Ca2Au2In3Ga (Cm, monoclinic) by DFT (r2SCAN) → states at the Fermi level 0.27 per eV per atom
Ca2MgPt2Ga3 (Cm, monoclinic) by DFT (r2SCAN) → states at the Fermi level 0.41 per eV per atom
V3C2 (Cmcm, orthorhombic) by DFT (r2SCAN) → states at the Fermi level 0.45 per eV per atom
HfZnGe2 (P4/nmm, tetragonal) by DFT (r2SCAN) → states at the Fermi level 0.15 per eV per atom
TaNb2AlB8 (P6/mmm) by DFT (r2SCAN) → states at the Fermi level 0.25 per eV per atom
SrCaCu4 (Immm, orthorhombic) by DFT (r2SCAN) → states at the Fermi level 0.38 per eV per atom
BaGa2AlGe (Imm2, orthorhombic) by DFT (r2SCAN) → states at the Fermi level 0.26 per eV per atom
La2CuAl7 (P-4m2, tetragonal) by DFT (r2SCAN) → states at the Fermi level 0.28 per eV per atom
YGa6 (P4/nbm) by DFT (r2SCAN) → states at the Fermi level 0.14 per eV per atom
NbW3Fe8 (P3m1, trigonal) by DFT (r2SCAN) → states at the Fermi level 0.56 per eV per atom
PdAg3Au2 (P6/mmm, hexagonal) by DFT (r2SCAN) → states at the Fermi level 0.28 per eV per atom
Ca2Ni4ZnAs3 (P-4m2, tetragonal) by DFT (r2SCAN) → states at the Fermi level 0.56 per eV per atom
ZrCuAl2 (R-3m, rhombohedral) by DFT (r2SCAN) → states at the Fermi level 0.25 per eV per atom
ZnSn2As3 (Cc, monoclinic) by r²SCAN+rVV10 → states at the Fermi level 0.34 per eV per atom
ScNiIrSi2 (I-4m2) by DFT (r2SCAN) → states at the Fermi level 0.45 per eV per atom
Y3Te2S (C2/m, monoclinic) by r²SCAN+rVV10 → states at the Fermi level 0.36 per eV per atom
La2Pd4CuSn3 (P-4m2, tetragonal) by DFT (r2SCAN) → states at the Fermi level 0.57 per eV per atom
VCo (Pm-3m, cubic) by DFT (r2SCAN) → states at the Fermi level 0.42 per eV per atom
Chevrel phase LiMo6Se8 by DFT (r2SCAN) → states at the Fermi level 0.64 per eV per atom
Y2MgMnC (P4/mmm) by DFT (r2SCAN) → states at the Fermi level 0.43 per eV per atom
Co2SnTa4Se12 (C2/m) by r²SCAN+rVV10 → states at the Fermi level 0.096 per eV per atom
La8AgSn2 (C2/m) by DFT (r2SCAN) → states at the Fermi level 1.04 per eV per atom
La3Cu2Zn2Si4 (Immm) by DFT (r2SCAN) → states at the Fermi level 0.39 per eV per atom
FeNi12Sb3 (P4/mmm) by DFT (r2SCAN) → states at the Fermi level 0.88 per eV per atom